First-principles data

## stannite-type Cu2CdSnS4, using the Cu2ZnSnS4 cell parameters
HSE06 results
calculated smallest direct gap: 1.137 eV
measured: unstrained Cu2CdSnS4 (tetragonal, I-42m): band gap 1.4 eV

## Zn8S7Se [P3m1]
HSE06@PBE results
calculated smallest direct gap: 2.742 eV

## ZnSiO3 [Imm2], +1% (010) biaxial strain
PBEsol results
a-axis length: 2.779 Å
cell length b: 10.79 Å
c-axis length: 5.926 Å
theoretical density: 5.287 g/cc
nearest-neighbor distance averaged over all atoms: 1.841 Å
shortest bond length from O to its first coordination sphere: 1.792 Å
measured: unstrained ZnSiO3 (ilmenite, R-3): density 5.253 g/cm³ (X-ray density, powder X-ray diffraction)

## Ge3C [P3m1]
GFN1-xTB (tight binding) results
atomic volume: 18.4 Å³ per atom

## AlBN2 [P-62m]
rev-vdW-DF2 results
atomic volume: 11.1 Å³ per atom

## cobalt nickel silicide (CoNi3Si4) [R3], +1.5% (0001) biaxial strain
PBE results
atomic volume: 11.5 Å³ per atom

## WMoCo6 intermetallic [P-6m2]
PBEsol results
N(E) within ~0.2 eV of EF: 0.780 states/eV per atom
spin polarization around the Fermi energy: -3.85 %
largest local magnetic moment (spin contribution): 0.323 μ_B

## barium titanium tin oxide (Ba2TiSnO6) [Amm2], +1.6% uniaxial deformation along [100]
PBEsol results
total energy per atom referenced to zero strain: 2.276 meV per atom
σ_uniaxial (tensile > 0): 3.516 GPa